## Mn₂FeNi (P2/m, #10)
PBE results
remark: doubtful
lattice constant a: 4.367 Å
lattice constant b: 2.525 Å
lattice constant c: 4.378 Å
density: 8.216 g/cm³
mean distance to the nearest neighbour: 2.506 Å
β of the conventional cell: 110.1 °

## cubic AlAs, sheared by +3% between the [001] and [110] axes
GW (G₀W₀@PBE) results
computed smallest direct gap: 2.327 eV
experiment: unstrained AlAs (F-43m): smallest direct gap 3.13 eV (Gamma-Gamma)